Calculated properties

rhombohedral indium aluminum nitride In4AlN5 in R3m by MACE-MPA-0 (machine-learned potential) → C44 44.31 GPa, ν (Hill average) 0.318, hardness (Vickers, empirical estimate) 7.812 GPa, longitudinal wave velocity of the polycrystalline aggregate 5.604 km/s, S-wave velocity of the polycrystalline material 2.897 km/s, Debye temperature (elastic) 391.6 K
rhombohedral Lu4SiGe3O14 in R-3m by MACE-MPA-0 (machine-learned potential) → C44 120.9 GPa, ν (Hill average) 0.266, longitudinal wave velocity of the polycrystalline aggregate 6.619 km/s, S-wave velocity of the polycrystalline material 3.737 km/s, Debye temperature (elastic) 561.1 K
tetragonal Sc-Zn-Ga compound ScZnGa5 in P4/mmm by SevenNet-0 (machine-learned potential) → C44 4.58 GPa, ν (Hill average) 0.460, longitudinal wave velocity of the polycrystalline aggregate 3.294 km/s, S-wave velocity of the polycrystalline material 0.897 km/s, Debye temperature (elastic) 115.8 K
tetragonal W-Cu-Al compound WCu5Al4 in P4/mmm by SevenNet-l3i5 (machine-learned potential) (remark: doubtful: it relaxed to a cell whose proportions differ from the given one's by over 8%) → C44 33.24 GPa, ν (Hill average) 0.429, longitudinal wave velocity of the polycrystalline aggregate 4.570 km/s, S-wave velocity of the polycrystalline material 1.609 km/s, Debye temperature (elastic) 228.5 K
hexagonal magnesium yttrium iridium silicide Mg3Y3IrSi2 in P-62m by PET-OMat-S (machine-learned potential) → C44 61.91 GPa, ν (Hill average) 0.229, longitudinal wave velocity of the polycrystalline aggregate 5.335 km/s, S-wave velocity of the polycrystalline material 3.162 km/s, Debye temperature (elastic) 376.4 K
rhombohedral Y-Rh-Cu compound Y2Rh3Cu in R-3m by MACE-MPA-0 (machine-learned potential) → C44 32.24 GPa, ν (Hill average) 0.355, longitudinal wave velocity of the polycrystalline aggregate 4.559 km/s, S-wave velocity of the polycrystalline material 2.159 km/s, Debye temperature (elastic) 276.8 K
tetragonal Y-Pd-Li-Hg compound Y6Pd2LiHg3 in I4mm by MACE-MPA-0 (machine-learned potential) → C44 29.37 GPa, ν (Hill average) 0.314, longitudinal wave velocity of the polycrystalline aggregate 3.562 km/s, S-wave velocity of the polycrystalline material 1.856 km/s, Debye temperature (elastic) 213.5 K
tetragonal copper aluminum iodide CuAlI4 in I-4 by PET-OMAD-S+D3(BJ) (machine-learned potential) → C44 17.24 GPa, ν (Hill average) 0.252, longitudinal wave velocity of the polycrystalline aggregate 2.490 km/s, S-wave velocity of the polycrystalline material 1.433 km/s, Debye temperature (elastic) 149.9 K
rhombohedral cadmium mercury telluride Cd2Hg5Te7 in R3m by PBEsol → C44 12.16 GPa, ν (Hill average) 0.349, longitudinal wave velocity of the polycrystalline aggregate 2.876 km/s, S-wave velocity of the polycrystalline material 1.384 km/s, Debye temperature (elastic) 142.4 K
trigonal Ba-Ca-Zn-Ag compound BaCaZn2Ag2 in P-3m1 by PET-OMAD-S (machine-learned potential) → C44 13.61 GPa, ν (Hill average) 0.345, longitudinal wave velocity of the polycrystalline aggregate 3.165 km/s, S-wave velocity of the polycrystalline material 1.541 km/s, Debye temperature (elastic) 177.6 K
RbNaZnSe2 in I-4m2 by PET-OMat-S (machine-learned potential) → C44 4.84 GPa, ν (Hill average) 0.304, longitudinal wave velocity of the polycrystalline aggregate 2.909 km/s, S-wave velocity of the polycrystalline material 1.543 km/s, Debye temperature (elastic) 168.7 K
tetragonal Cs2SbOF5 in I4mm by SevenNet-l3i5 (machine-learned potential) → C44 5.44 GPa, ν (Hill average) 0.324, longitudinal wave velocity of the polycrystalline aggregate 2.198 km/s, S-wave velocity of the polycrystalline material 1.121 km/s, Debye temperature (elastic) 131.1 K
AlHfPd2 in P4/mmm by MACE-MPA-0 (machine-learned potential) → C44 60.89 GPa, ν (Hill average) 0.368
tetragonal Y-Zr-Zn compound YZrZn2 in P4/mmm by SevenNet-0 (machine-learned potential) → C44 23.98 GPa, ν (Hill average) 0.402, longitudinal wave velocity of the polycrystalline aggregate 4.008 km/s, S-wave velocity of the polycrystalline material 1.619 km/s, Debye temperature (elastic) 198.6 K
hexagonal magnesium copper aluminum silicide Mg3CuAl3Si2 in P-62m by PET-OMat-S (machine-learned potential) → C44 39.43 GPa, ν (Hill average) 0.268, longitudinal wave velocity of the polycrystalline aggregate 6.595 km/s, S-wave velocity of the polycrystalline material 3.715 km/s, Debye temperature (elastic) 477.9 K
tetragonal silver copper aluminum selenide AgCuAl2Se4 in I-42m by PET-OMAD-S (machine-learned potential) → C44 29.67 GPa, ν (Hill average) 0.346, longitudinal wave velocity of the polycrystalline aggregate 4.356 km/s, S-wave velocity of the polycrystalline material 2.112 km/s, Debye temperature (elastic) 249.8 K
tetragonal Pt-Co-Al compound PtCo3Al4 in P4/mmm by PET-OMat-S (machine-learned potential) → C44 110.0 GPa, ν (Hill average) 0.286, longitudinal wave velocity of the polycrystalline aggregate 6.061 km/s, S-wave velocity of the polycrystalline material 3.316 km/s, Debye temperature (elastic) 475.8 K
trigonal tantalum niobium vanadium carbide Ta2Nb3VC6 in P3m1 by MACE-MPA-0 (machine-learned potential) → C44 219.7 GPa, ν (Hill average) 0.261, longitudinal wave velocity of the polycrystalline aggregate 7.795 km/s, S-wave velocity of the polycrystalline material 4.436 km/s, Debye temperature (elastic) 660.7 K
Ga5P2As2Sb in I-4m2 by GFN1-xTB (tight binding) → C44 34.79 GPa, ν (Hill average) 0.295, hardness (Vickers, empirical estimate) 4.373 GPa, longitudinal wave velocity of the polycrystalline aggregate 4.628 km/s, S-wave velocity of the polycrystalline material 2.494 km/s, Debye temperature (elastic) 286.1 K
rhombohedral Mg2Hg3S4Se in R3m by PET-OMAD-S (machine-learned potential) → C44 13.11 GPa, ν (Hill average) 0.377, longitudinal wave velocity of the polycrystalline aggregate 3.614 km/s, S-wave velocity of the polycrystalline material 1.604 km/s, Debye temperature (elastic) 184.8 K
hexagonal Zr-Au-Hg compound ZrAuHg4 in P6/mmm by SevenNet-l3i5 (machine-learned potential) → C44 4.64 GPa, ν (Hill average) 0.452, longitudinal wave velocity of the polycrystalline aggregate 2.481 km/s, S-wave velocity of the polycrystalline material 0.732 km/s, Debye temperature (elastic) 89.22 K
rhombohedral In4BSb5 in R3m by PET-OMat-S (machine-learned potential) → C44 18.03 GPa, ν (Hill average) 0.321, hardness (Vickers, empirical estimate) 2.580 GPa, longitudinal wave velocity of the polycrystalline aggregate 3.441 km/s, S-wave velocity of the polycrystalline material 1.768 km/s, Debye temperature (elastic) 184.2 K
trigonal Ga5Al3N6As2 in P3m1 by MACE-MPA-0 (machine-learned potential) → C44 41.57 GPa, ν (Hill average) 0.306, longitudinal wave velocity of the polycrystalline aggregate 5.872 km/s, S-wave velocity of the polycrystalline material 3.105 km/s, Debye temperature (elastic) 432.1 K
β-SrCN2 in R-3m by PET-OMAD-S (machine-learned potential) → C44 5.05 GPa, ν (Hill average) 0.390